First-principles data

Si(100)-(2×1):H with one H per dimer atom, etch step Br2(g) → Br (held as an anion, near the surface but with no covalent bond to it) + Br (on a further Si and its neighbour Si), with the surface's Si-Si parted (the first reaction of Br2 near the Si-Si dimer bond of (*Si)2(*SiH)SiBr), lateral cell size: 1.18 nm² by HSE06-D3(BJ)//r²SCAN+rVV10 with a ωB97M-V cluster correction (remark: r2SCAN+rVV10 missed its lab check on barriers; another bond may react more easily) -> barrier height ΔE‡ above the adsorbed pre-reaction complex 0.76 eV, E_TS (relative to separated reactants) 0.49 eV, energy barrier for the reverse reaction 0.38 eV, overall forward barrier (maximum energy rise between any two states in reaction order) 0.76 eV
otherwise H-covered Ge(001)-2×1, reaction SiH2CH3* + H* → SiH2* + CH4(g) (elimination from an adsorbed fragment; the group's CH3 leaves with the other site's H) at the two atoms of one dimer (Ge-SiH2CH3 and Ge-H), 2.56 nm² cell by rev-vdW-DF2//r²SCAN+rVV10 (remark: not checked against measurements) -> reaction barrier referenced to the starting point of the path 2.30 eV
β-Si3N4(0001) (NH2: 6.0 nm⁻², NH: 6.0 nm⁻²), etch step (*N)2(*NH)SiCl + Cl2(g) → (*N)(*NH)SiCl2 + *NCl (Cl2 breaking the Si-N back bond (to *N)), lateral cell size: 1.50 nm² by r²SCAN+rVV10 (remark: this method missed its lab check on barriers; a lower path may exist) -> barrier height ΔE‡ above the adsorbed pre-reaction complex 3.76 eV, E_TS (relative to separated reactants) 3.01 eV, back-reaction barrier from an intermediate 0.65 eV, overall forward barrier (maximum energy rise between any two states in reaction order) 3.76 eV
α-quartz SiO2(10-10) (7.6 vicinal silanols nm⁻²), reaction O-H* + AlMe3 → O-AlMe2* + CH4 (first ligand exchange), 1.31 nm² simulation cell by HSE06-D3(BJ)//r²SCAN+rVV10 (remark: r2SCAN+rVV10 missed its lab check on barriers) -> ΔE‡ (from the adsorbed state) 0.51 eV, TS energy vs. separated reactants -0.63 eV, barrier for the back reaction of the adsorbed products 2.26 eV
Si40C44H60 model of a-SiC:H at 42 at% H, reaction Si-C + H2S → Si-SH + H-C of one molecule with one Si-C bond, at the bond giving the lowest saddle point located by r²SCAN+rVV10 (remark: barely checked against measurements; the glass is a bond-switching model; probably about 0.2 eV too low, to judge by coupled cluster on molecules) -> ΔE‡ relative to the molecule's lowest minimum beside the bond 1.05 eV
(010)-oriented β-Ga2O3 with a hydroxylated surface, 5.8 terminal and 5.8 bridge-bonded OH per nm², reaction O-GaCl2* + H2O → O-GaCl(OH)* + HCl (co-reactant's ligand exchange; following O-H* + GaCl3 → O-GaCl2* + HCl; the grafted Ga is bonded to one O and two OH of the surface), 1.37 nm² simulation cell by RPBE//r²SCAN+rVV10 (remark: r2SCAN+rVV10 missed its lab check on barriers; the barrier may be largely the molecule's release from another site; the saddle may be that of another motion) -> ΔE‡ (from the adsorbed state) 1.02 eV, TS energy vs. separated reactants 0.83 eV, barrier for the back reaction of the adsorbed products 0.76 eV
hydroxylated α-Al2O3(0001), with 15.3 bridging OH per nm², reaction O-AlMeCl* + H2O2 → O-AlCl(OMe)* + H2O (oxidant's insertion; following O-H* + AlMe2Cl → O-AlMeCl* + CH4; the grafted Al is bonded to one O and two OH of the surface), 1.37 nm² cell by RPBE//r²SCAN+rVV10 (remark: not checked against measurements; a structure isn't fully relaxed) -> intrinsic activation energy (adsorbed state to transition state) 0.47 eV, energy of the transition state with respect to the infinitely separated reactants 0.39 eV, transition-state energy relative to the adsorbed products 4.44 eV
hydroxylated monoclinic HfO2(001) surface bearing 7.6 bridging OH per nm², reaction O-H* + (O)2SiCl2* → (O)3SiCl* + HCl (later ligand exchange; following O-H* + SiCl4 → O-SiCl3* + HCl and then O-H* + O-SiCl3* → (O)2SiCl2* + HCl; the grafted Si is bonded to three O of the surface), computational cell spanning 1.06 nm^2 by r²SCAN+rVV10 (remark: this method missed its lab check on barriers; the products lie above the transition state; the saddle covers only part of the step; the saddle may be that of another motion) -> E_a 1.42 eV, overall activation energy (maximum energy increase from any state to any later state, including desorption) 2.26 eV